- PbIn2Br2Cl2 (C2/m): HSE06 theoretical band-gap energy 2.26 eV